Computed values

| Crystal | Theory | Interface separation energy [J/m²] | Shortest nearest-neighbor distance across the interface [Å] | Interface dipole barrier [eV] |
|---|---|---|---|---|
| film of P4̄m2 Si₃Ge (210) [diamond structure (310)] on Fm3̄m RbH (100) | r2SCAN+rVV10 | 0.803 | 1.51 | 2.39 |